DFT results

When F/Ti(0001) (single adatom) is calculated with GGA-PBEsol (remark: the program warned about an electronic state), the distance to the nearest Ti atom (at the easiest hop's saddle) is 2.00 Å, the height above the clean surface's outermost atom (at the easiest hop's saddle) is 1.40 Å and the magnitude of its Hirshfeld spin moment (at the easiest hop's saddle) is 0.00 μB.
We ran GGA-PBEsol on the band of the rock of CH3 bonded to C (mixed with the C-C stretch of CH3 bonded to C; the 3rd highest in wavenumber of 4 such; 6 modes per cell) at the reacting site after the step O-H* + Mo(NtBu)2(NMe2)2 → O-Mo(NtBu)2(NMe2)* + HNMe2 on α-cristobalite SiO$_{2}$(101) with a single-silanol density of 4.9 nm⁻² (cell covering 1.6 square nanometres) (remark: not checked against measurements; the product may have lower forms) and found that its infrared intensity (per cell, field normal to the surface) is 32 km/mol.
We ran RPBE on atomic O adsorbed on TiN(111), with a full layer of O in the places of the next N (coverage of 1.08 nm⁻²) (remark: not checked against measurements; an idealized termination; a bond of the surface opens) and found that its adsorption energy (negative if bound) is -5.44 eV and its adsorption energy (against half a free O2 molecule) is -2.54 eV.
When the gas-phase reaction Bi(iBu)3 → Bi(iBu)2 + iBu is calculated with a collision-limit estimate on ωB97M(2)//PBE0-D3(BJ) (remark: not checked against measurements), the log10 of an upper bound on the high-pressure rate constant in s⁻¹ (200 °C) is -2.8, the log10 of an upper bound on the high-pressure rate constant in s⁻¹ (300 °C) is 1.3 and the log10 of an upper bound on the high-pressure rate constant in s⁻¹ (400 °C) is 4.3.
When NiAs-type nickel bismuthide is calculated with r²SCAN (remark: not checked against measurements), the ballistic conductance per area (across the (0001) plane) is 0.793 ×10¹⁵ S/m², the ballistic conductance per area (across the (10-10) plane) is 0.860 ×10¹⁵ S/m², the ballistic conductance per area (across the (11-20) plane) is 0.882 ×10¹⁵ S/m², the ballistic conductance per area (across the (10-11) plane) is 0.829 ×10¹⁵ S/m² and the ballistic conductance per area (mean over all planes) is 0.829 ×10¹⁵ S/m².
When germanium incorporated on the hafnium sublattice in zircon-type hafnium silicate (charge -1, spin 1/2, about C2v symmetry, nucleus: Hf with 8 O at 2.10 to 2.26 Å, 6.59 Å from the atom with the most spin, mean of 4 alike) is calculated with PBEsol on HSE06 geometries (remark: this charge is never the stable one; the isotropic part lacks core polarization), the isotropic ¹⁷⁷Hf hyperfine coupling a is 4.35 MHz and the axial ¹⁷⁷Hf hyperfine coupling b (A∥ = a + 2b) is 0.27 MHz.
When the gas-phase dissociative electron attachment e⁻ + MoCpH2 → MoCpH + H⁻ is calculated with ωB97M-V//ωB97X-D3(BJ) (remark: not checked against measurements; a ground state's spin is unsure), the thermochemical threshold energy at 0 K is 2.05 eV.
When the reaction 2 Ni(CH2CHCH2)2(g) + 3 Al(CH3)3(g) → Ni2Al3(s) + 21/2 C2H2(g) + 13 H2(g) is calculated with RPBE//rev-vdW-DF2 (remark: this method missed its lab check, putting depositions too far uphill), the electronic reaction energy is 22.82 eV, the reaction free energy with each gas at 1 bar (200 °C) is 8.92 eV, the reaction free energy with each gas at 1 bar (300 °C) is 6.62 eV and the reaction free energy with each gas at 1 bar (400 °C) is 4.29 eV.
We ran transition-state theory on optB88-vdW//r²SCAN+rVV10 on the reaction Mo(NMe2)4 → Mo(NMe2)3* + NMe2* (Mo(NMe2)4 = tetrakis(dimethylamido)molybdenum) at a full inhibitor layer of acetic acid (bound by AcOH → C2H3O* + O* + ½ H2; 3.9 per nm²), less one molecule per cell, on bare Mo(110) (1.54 nm² cell, gas at 10 Pa) (remark: not checked against measurements; each molecule is taken to wait as the bound ion; its electronic state is in doubt; the adsorbed precursor is ionized, so this holds only at about one per cell; the product can fall back, so it assumes a further step that takes 1 s; with estimated vibrations) and found that its log10 of the net rate per site in s⁻¹, ignoring competing reactions (150 °C) is 0.9, its log10 of the net rate per site in s⁻¹, ignoring competing reactions (250 °C) is 0.2 and its log10 of the net rate per site in s⁻¹, ignoring competing reactions (350 °C) is -1.4.
We ran HISS on Cl on O's site in amorphous In-Ga-Zn oxide (In:Ga:Zn = 10:1:1) (at an O site originally bonded to Ga at 1.84 Å, In at 2.04 Å, In at 2.14 Å) (remark: a learned potential made the glass; not checked against measurements; one site in one model; the ion has left its site, so it's more like an interstitial near a neutral vacancy; includes a lasting rearrangement of the glass) and found that its transition level below conduction band (+1/-1) is -0.29 eV.
When an N atom (bonded to 2 C, and to Si of the surface) of intact adsorbed pyridine on adsorbate-free CoSi$_{2}$(111) cut to expose an intact Si-Co-Si sandwich layer (surface coverage 0.91 nm⁻²) is calculated with r²SCAN+rVV10, the bond length N-C is 1.35 Å, the bond length N-Si (to the surface) is 1.92 Å and the height above the adsorbate-free surface's top heavy atom is 1.9 Å.
When w-AlN with 8.33% La on the cation sublattice, ordered as complete columns parallel to c (no applied stress or strain, modeled with an Al$_{44}$La$_{4}$N$_{48}$ cell) is calculated with r²SCAN+rVV10, the density is 3.769 g/cm³, the effective polar phonon frequency (perpendicular to c) is 583 cm-1 and the effective polar phonon frequency (along c) is 566 cm-1.